First-principles data

Crystal & Space group & Functional & Nearest neighbours (Si–Si) [Å] & Nearest neighbours (Al–Si) [Å] & Nearest neighbours (Cu–Si) [Å] & Nearest neighbours (Ca–Si) [Å] \\
\hline
Al1 Ca1 Cu1 Si2 & No. 119 & r²SCAN & 2.36 & 2.47 & 2.47 & 3.14 \\